Calculated properties

[PBE] InBNSb (R3m): density of states within about 0.4 eV of the Fermi level = 0.137 states/eV per atom
[r2SCAN] SrBaHfZrO6 (P4mm), 1 + 1 superlattice: density = 6.830 g/cm³, mean distance to the nearest neighbour = 2.237 Å, lattice constant a = 4.156 Å, lattice constant c = 8.314 Å, mean distance from Zr to its 6 nearest neighbours = 2.084 Å, mean distance from Hf to its 6 nearest neighbours = 2.072 Å
[PBEsol] HfTiZr2N4 (P-6m2), 1 + 1 superlattice: density of states within about 0.4 eV of the Fermi level = 0.289 states/eV per atom
[HSE06@PBE] AlN (F-43m): calculated band gap = 4.59 eV [measured: band gap = 5.34 eV (zinc blende, indirect)]
[LDA] SiTe₂, ultrathin sheet: work function = 4.89 eV
[PBE] HfScN₂ (P4/nmm), superlattice with 2/2 periodicity: elastic Debye temperature = 626.9 K
[PET-OMat-S (machine-learned potential)] TiCrN₂ (P4/mmm): volume = 9.2 Å³/atom
[r2SCAN+D3(BJ)] GaS, ultrathin sheet: calculated smallest direct gap = 3.195 eV